Simulation summary

SiYZrOxNy glass (Si:Y:Zr = 53:24:23, O:N = 70:30)
functional: r²SCAN with HSE06's shift
remark: a learned potential made the glass
theoretical Tauc-plot optical bandgap: 3.989 eV
RI at 633 nm: 1.973

amorphous Si61Al39 oxynitride with 47% N
functional: DFT-r2SCAN
remark: a learned potential made the glass
zero-frequency dielectric constant: 7.784

Hf₀.₅₂Al₀.₃₅Ti₀.₁₃O₁.₈₂₅ glass
functional: r²SCAN+rVV10
remark: a learned potential made the glass
density (d): 7.094 g/cm³
E-modulus: 152.909 GPa
average cation coordination number: 5.802
average distance between bonded atoms: 2.010 Å
formation energy E_f: -3.512 eV per atom

amorphous Ni50Al29B12Si9
functional: DFT-r2SCAN
remark: a learned potential made the glass; some cells are partly ordered
harmonic vibrational heat capacity per unit mass at 100 K: 0.258 kJ/(kg K)
harmonic vibrational heat capacity per unit mass at 150 K: 0.375 kJ/(kg K)
harmonic vibrational heat capacity per unit mass at 200 K: 0.447 kJ/(kg K)
harmonic vibrational heat capacity per unit mass at 250 K: 0.493 kJ/(kg K)
harmonic vibrational heat capacity per unit mass at 300 K: 0.522 kJ/(kg K)
harmonic vibrational heat capacity per unit mass at 400 K: 0.556 kJ/(kg K)